| Formula | Symmetry | Functional | Remark | Result |
|---|---|---|---|---|
| NiAuAl2 | R3m | EAM (force field) | doubtful: it relaxed to a cell whose proportions differ from the given one's by over 8% | lowest zone-center optical phonon frequency (negative if imaginary) 64.11 cm-1 |
| ordered Sc0.6Ga0.4N | R-3m, rhombohedral | PBEsol | - | lowest zone-center optical phonon frequency (negative if imaginary) 92.69 cm-1; lattice thermal conductivity κ_⊥ (normal to c) at room temperature 10.47 W m⁻¹ K⁻¹ |